DFT results

We ran MACE-MPA-0 (machine-learned potential) on NbTiN2 (space group P4/mmm) (+1% biaxial strain in the (100) plane) and found that its volume is 10.4 Å³ per atom.
When CdMnTe2 (space group P-3m1) is calculated with HSEsol, the max. atomic spin moment m_s is 4.444 Bohr magnetons.
We ran DFT (PBEsol) on Cd2Zn2S3Se (space group P3m1) (+1.5% equibiaxial strain in (0001), other strain components zero) and found that its lowest optical phonon frequency at Γ (imaginary shown as negative) is 22.05 cm^-1.
When LuSc5Ta2O14 (space group C2) is calculated with DFT (PBE), the theoretical lowest direct bandgap is 3.480 eV.